First-principles data

compound & case & theory & remark & W 4f7/2 binding energy (referenced to the Fermi level, calibrated to one measured line) [eV] & XPS chemical shift of W 4f7/2 from the substrate component [eV] \\
\hline
clean (110) surface of tungsten & surface W atom (bonded to 10 W, and to N of the adsorbate; 0.1 Å above the adsorbate-free surface's top heavy atom; one of 2 alike) beside the adsorbed product of the step NMe2* → MeN=CH2* + H* (earlier: NMe2 is adsorbed alone), areal coverage of 0.88 per square nanometer & RPBE ΔSCF on r²SCAN+rVV10 geometries & its lab check passed, but had no case like this; the product may have lower forms & 31.28 & -0.11 \\